Simulation summary

HSE03 run on Rh2P2SeS in P21 (remark: doubtful: it includes the strain energy of another functional's geometry) finished: energy relative to the composition-weighted average of RhPSe and RhPS in their P213 forms = 14.67 meV/atom